formula, symmetry, functional, remark, result
C8H10FeO4, P-1, r²SCAN+rVV10, -, high-frequency edge of the phonon DOS 3072 cm⁻¹; centroid of the phonon DOS 1139 cm⁻¹; Debye temperature from the mean phonon frequency 2184 K; largest gap in the phonon spectrum 1403 cm⁻¹; zero-point vibrational energy (ZPVE) 211.8 meV per atom; cV(298 K) 0.912 J g⁻¹ K⁻¹
AgRuO4, I41/a, r2SCAN meta-GGA, "may be too low, without LO-TO splitting", high-frequency edge of the phonon DOS 851 cm⁻¹
FeScF6, R-3, r²SCAN+U, -, high-frequency edge of the phonon DOS 677 cm⁻¹; highest Γ-point LO phonon wavenumber 677 cm⁻¹; centroid of the phonon DOS 287 cm⁻¹; Debye temperature from the mean phonon frequency 551 K; largest gap in the phonon spectrum 85 cm⁻¹; zero-point vibrational energy (ZPVE) 53.5 meV per atom
Sr2FeO3F, P4/nmm, r²SCAN+U, -, high-frequency edge of the phonon DOS 710 cm⁻¹; highest Γ-point LO phonon wavenumber 663 cm⁻¹